Calculated properties

amorphous InGaZnO₄, Zn atom (with a share of the trapped electrons; neighbours O at 1.99, 2.00 and 2.18 Å; nearest metal Ga at 2.51 Å; 1.81 Å from the defect) at an O vacancy (charge 0; the missing O was bonded to 1 In, 1 Ga and 2 Zn; nearest metals Ga at 1.7 Å, Zn at 1.8 Å, Zn at 2.3 Å, In at 2.4 Å and Zn at 3.2 Å); r2SCAN (remark: not checked against measurements; a learned potential made the glass; with the core hole its sign may differ); initial-state Zn 1s core-level binding energy shift relative to the Zn average in the defect-free film: 0.43 eV; initial-state Zn 1s core-level binding energy shift relative to the same atom in the defect-free structure: 0.34 eV